Formula  Space group  System  Functional  Result
LiUFe₄P₄  Cmmm, orthorhombic  S_{P} (site 1 of 2), 8.33% S  HSE06 hybrid DFT  D(E) averaged from about 0.4 eV below to about 0.4 eV above E_F 0.369 states/eV per atom
ScMoB₂(010) surface  Amm2, orthorhombic  4.9 Å film  HSE06 hybrid DFT  calculated electronic band gap 0.00 eV
CoGa₅  I4/mcm, tetragonal  Al_{Ga} (2-fold site), 1 in 20  HSE06 hybrid DFT  substitutional energy -0.21 eV
ScRhPtSn(100) surface  I4̄m2, tetragonal  8.4 Å film  HSE06 hybrid DFT  WF 4.03 eV